Calculated properties

## Y$_3$SnB (space group Pm$\bar{3}$m)
r²SCAN results
shear modulus of elasticity: 56.2 GPa
E-modulus: 133 GPa
Poisson's ratio ν: 0.18
D$_{calc}$: 5.20 g/cm^3
bulk modulus B: 69.1 GPa
universal anisotropy: 0.11